Simulation summary

r2SCAN+rVV10 gives orthorhombic cesium thulium cobalt sulfide (CsTmCoS3) (space group Cmcm) an absolute value of the nuclear quadrupole coupling constant of cobalt of 21.6 MHz and a highest Co NQR frequency of 4.22 MHz.
r2SCAN+rVV10 gives triclinic C8H9BrN2O4 (space group P-1) an E_above_hull of 383 meV/atom, an atomization energy per atom of 4.64 eV atom⁻¹ and a density ρ of 1.92 g/cc.
r2SCAN+U predicts that trigonal chromium protactinium titanium oxide (CrPaTiO6) (space group P-31c) has a hole effective density of states (Nv) at room temperature of 1.2e+20 cm^-3, a separation of the two highest valence bands in the VBM spin channel of 0.16 eV and an energy distance to the opposite-spin VBM of 0.22 eV.
r2SCAN predicts that CaMg3Rh4 (space group P4/mmm) has a σ_abs/V for a small spherical nanoparticle in water at λ = 400–700 nm of 26 μm²/μm³ and a σ_abs/V for a small spherical nanoparticle in water at λ = 700–1350 nm of 5.7 μm²/μm³.
r2SCAN gives Sr2ZnRhO6 (space group P21/c) a density-of-states mass of conduction electrons of 2.3 m_0, an effective density of states in the conduction band at room temperature of 8.5e+19 cm^-3, a ΔE to next CB (same spin) of 0.15 eV, an effective mass of holes of 3.2 m_0, a DOS effective mass m*_DOS (holes) of 3.9 m_0 and a hole effective density of states (Nv) at room temperature of 2e+20 cm^-3.
r2SCAN predicts that cubic intermetallic ScAu2Al (space group Fm-3m) has a mean Bader charge on scandium atoms of 1.65 e, a mean Bader charge on gold atoms of -1.51 e and a mean Bader charge on aluminum atoms of 1.37 e.
r2SCAN gives orthorhombic intermetallic WNi2Rh3 (space group Cmmm) a total magnetic moment per atom of 0.29 μB/atom.
r2SCAN predicts that tetragonal lanthanum hafnium rhodium arsenide (La2HfRh3As4) (space group P-4m2) has a shortest Rh–As bond length of 2.45 angstrom, a shortest Hf–As bond length of 2.67 angstrom and a shortest La–As bond length of 3.22 angstrom.